Simulation summary

crystal, case, functional, remark, result
silver at the coincidence-lattice interface of rhodium (111) with the titanium-terminated (111) face of TiN, "solute coverage 1 atom per 1.00 nm², 16:13 coincidence cell, 13.9° rotation, TiN strained -0.4% and -0.4%", RPBE, "not checked against measurements; an idealized interface, with no sites tried inside the TiN", min E_seg vs. substitutional solute in bulk Rh (E_seg < 0: segregation favored) -0.32 eV
Ti at the Rh(111)/N-terminated wurtzite AlN(0001̄) coincidence interface, "solute coverage 1 atom per 0.75 nm², 4:3 coincidence cell, 30° rotation, AlN strained -0.1% and -0.1%", DFT (PBEsol), "not checked against measurements; an idealized interface, with no sites tried inside the AlN", min E_seg vs. substitutional solute in bulk Rh (E_seg < 0: segregation favored) -1.12 eV
Cu at the coherent interface of Rh(111) with Ru(0001), "substituting for Rh 1.1 Å from the interface plane, one solute atom per 0.75 nm², matched at 1:1 surface cells, rotated by 0°, Ru strained by -0.6% and -0.6%", DFT (r2SCAN), "not checked against measurements; an idealized interface, with no sites tried inside the Ru", energy change on moving the solute from a substitutional site in bulk Rh to the segregation site 0.20 eV
Mo at the fcc Rh Σ9 (221)[11̄0] symmetric tilt GB, "solute on the Rh site 1.7 Å away from the interface plane, boundary area of 0.87 nm² per solute atom", DFT (r2SCAN), this method missed its lab check, energy change on moving the solute from a substitutional site in bulk Rh to the segregation site 0.17 eV
"interfacial Mg in the Rh(111)/Ta-TaN(0001) coincidence interface (Ta-terminated TaN, WC structure type)", "solute coverage 1 atom per 1.00 nm², 16:13 coincidence cell, 13.9° rotation, TaN strained 1.5% and 1.5%", DFT (PBEsol), "not checked against measurements; an idealized interface, with no sites tried inside the TaN", min E_seg vs. substitutional solute in bulk Rh (E_seg < 0: segregation favored) -0.17 eV
Zr segregant at the coincidence interface between Rh(111) and β-Si₃N₄(0001), "lowest-energy interstitial site, 1 solute per 1.56 nm², 25:3 surface-cell coincidence, twist 30°, Si₃N₄ strain 2% and 2%", DFT (r2SCAN), "not checked against measurements; an idealized interface, with no sites tried inside the Si3N4", energy change on moving the solute from a substitutional site in bulk Rh to the segregation site -1.14 eV
"interfacial F in the Rh(111)/SiO₂(0001) coincidence interface (crystalline SiO₂, α-quartz structure, O-terminated)", "most stable interstitial site that displaces no host atom, one solute atom per 0.81 nm², matched at 13:4 surface cells, rotated by 13.9°, SiO2 strained by -1.5% and -1.5%", DFT (r2SCAN), "not checked against measurements; an idealized interface, with no sites tried inside the SiO2; a lower, rearranged form isn't counted", energy change on moving the solute from a substitutional site in bulk Rh to the segregation site -3.03 eV
Co solute atom at a CSL interface of Rh(111) and Ti(0001), "substitutional solute on the most compressed Rh site, one solute atom per 1.00 nm² of interface, 16:13 surface-cell coincidence, in-plane rotation of 13.9°, in-plane strains of 1.6% and 1.6% in Ti", DFT (r2SCAN), "not checked against measurements; an idealized interface, with no sites tried inside the Ti; a lower structure may exist", energy change on moving the solute from a substitutional site in bulk Rh to the segregation site -0.03 eV
W at the CSL interface of Rh(111) with two graphene layers, "area per solute 0.81 nm², commensurate at 13:16 surface cells, twist angle of 13.9°, in-plane strains of -1.6% and -1.6% in the graphene", RPBE+D4, "not checked against measurements; an idealized interface, with no sites tried inside the graphene; its dispersion energy is unsure; its electronic state is unsure", min E_seg vs. substitutional solute in bulk Rh (E_seg < 0: segregation favored) -0.40 eV
Sn at the coincidence interface of Rh(111) with cubic (3C) SiC(111) terminated by Si, "solute coverage 1 atom per 0.75 nm², 4:3 coincidence cell, 30° rotation, SiC strained 0.7% and 0.7%", RPBE, "not checked against measurements; an idealized interface, with no sites tried inside the SiC", min E_seg vs. substitutional solute in bulk Rh (E_seg < 0: segregation favored) -0.12 eV